First-principles data

At the r²SCAN (VASP) level, Sc substituting for Ga at an extrinsic stacking fault (ESF) on (111) in GaAs (space group F-43m) (charge 0) (remark: not checked against measurements) shows an E_seg at the site nearest the fault plane, negative for binding of -0.071 eV and a change in the fault energy per 1% of sites (of the Ga sites, estimated for a dilute random solution) of -2.4 mJ/m².